Calculations on silver on the hafnium site in monoclinic HfO2 [P21/c] (ground-state structure at each charge state q) with DD-r²SCAN (remark: not checked against measurements) yield a defect relaxation volume in charge state -3 at E_F = E_VBM of 13.9 Å³, a relaxation volume at charge -3, Fermi level at the bottom of the conduction band of 10.2 Å³, a rate of change of the formation energy with equibiaxial tensile strain in (001), charge -3, Fermi level at the top of the valence band of -313 meV/% and a formation energy strain slope, uniaxial tension ∥ [100], q = -3, E_F − E_VBM = 0 of -190 meV/%.

With DD-PBE0 + transition-state theory with r²SCAN prefactors, we obtain for interstitial H in amorphous InGaZnO4 (cooled at 3 K/ps) (168-atom sample no. 3) (remark: a learned potential made the glass; the activation energy is too high, to judge by measurements) an E_a of defect diffusion in charge state +1, 100–400 °C of 1.08 eV and an Arrhenius pre-exponential of the diffusivity as log10(D_0 in cm²/s), q = +1, T = 100–400 °C of -2.0.

Calculations on the reaction Ir(EtCp)(cod)* → Ir(cyclo[C(CHCH3)CHCHCHCH])(cod)* + H* on Ir(111) precovered with 7.4 O per nm² (1.61 nm² cell, cod: 1,5-cyclooctadiene) with harmonic transition-state theory on RPBE//rev-vdW-DF2 (remark: may be too fast, as any rise to the separated fragments isn't counted) yield a log10 of the reactive uptake coefficient at 300 °C, excluding site blocking by the layer of -19.1.

Calculations on Ni substituting for one Ir atom at a depth of 4.4 Å in Al/Ir-terminated IrAl(110) with rev-vdW-DF2 (remark: this method missed its lab check on pure metals) yield an energy change on replacing one Ir with Ni (solid Ir and ferromagnetic solid Ni reservoirs) of 0.75 eV.

With a mean-field microkinetic model on optB88-vdW//rev-vdW-DF2 (worse than guessing on published processes), we obtain for thermal ABC-type ALD of MoSi2 (A = MoOCl4, B = SiH4, C = H2) on Si-terminated tetragonal MoSi2(112) (doses: 10 Pa for 2 s then 100 Pa for 10 s then 100 Pa for 10 s, with 5 s purges) (remark: this model missed its lab check; some by-products' volatility is assumed; saturation is unsure, as dense layers rebuild the surface; no growth of MoSi2, with solid SiO2 favoured; that may be false, as this functional puts deposition too far uphill) a net Mo gain per ALD cycle at a substrate temperature of 400 °C of 0.00 atoms/nm² and a net Si gain per ALD cycle at a substrate temperature of 400 °C of 0.00 atoms/nm².

With DFT (r2SCAN), we obtain for K interstitial in a-MgAl2O4 (q = +1, E_F = E_g/2 above the VBM, average of the lowest-energy sites of all cells) (remark: not checked against measurements; a learned potential made the glass) a solution energy referenced to bulk K of -1.13 eV and a solution energy referenced to the isolated K atom of -1.97 eV.

With LDA on PBEsol geometries, we obtain for antisite disorder in Al3V [I4/mmm] (DO22 structure, LRO = 0.75, vs. 1 when fully ordered and 0 for random site occupancy) (remark: run without spin, though such a defect may be magnetic) a Fermi-level DOS per atom of 0.49 states/(eV atom) and an excess energy per atom over the defect-free crystal of 0.115 eV per atom.

With r²SCAN-D4//ωB97X-D3(BJ), we obtain for the gas-phase ion-pair formation e⁻ + AlH2(iPr) → AlH(iPr)⁺ + H⁻ + e⁻ (remark: not checked against measurements) an E_th (thermochemical, 0 K) of 9.30 eV.

With r²SCAN+rVV10, we obtain for 7.4 HF per nm² adsorbed on hydroxylated wurtzite ZnO(0001) with 5.6 bridging OH per nm² (lateral cell area of 1.08 nm²) (remark: a rebuilt layer, which a real surface needn't reach; from a provisional projection; the polar slab has an unscreened field) an initial mean ICOHP of intact Zn–O backbonds, surface Zn later bonded to 2 added F of -1.72 eV and a final-state average ICOHP of the unbroken back bonds to O of surface Zn atoms having 2 added F neighbors of -1.82 eV.

Calculations on carbon in an interstitial position in 2H-AlN (charge +1, spin 1/2, about Cs symmetry, nucleus: Al with 4 N at 1.85 to 1.91 Å, 1.91 Å from the atom with the most spin) with r²SCAN on HSE06 geometries yield a ²⁷Al quadrupolar coupling constant of 16.1 MHz and a net unpaired spin inside the atomic Voronoi polyhedron of 0.010 electrons.

With harmonic transition-state theory on optB88-vdW//rev-vdW-DF2, we obtain for the dissociation of adsorbed WBr2 into adsorbed WBr and Br on W(110) (remark: the same calculation in rev-vdW-DF2 missed its lab check on barriers) a log10(k_f/s⁻¹) at 200 °C of 7.5, a log10(k_f/s⁻¹) at 300 °C of 8.4, a log10(k_f/s⁻¹) at 400 °C of 9.1 and a log10 of the backward rate constant in site⁻¹ s⁻¹ at 300 °C and unit coverages of 8.7.

With r²SCAN+rVV10, we obtain for o-ZrO2:Si (Pca2₁, 6.25% of cations) with the dopants filling successive neighbouring cation planes stacked along [010] (zero stress, Zr30Si2O64 supercell, lowest-energy unconstrained polarization switching path found for 32 formula units) (remark: not checked against measurements) a transition-state energy for polarization switching, relative to the initial polar state of 48.8 meV per formula unit.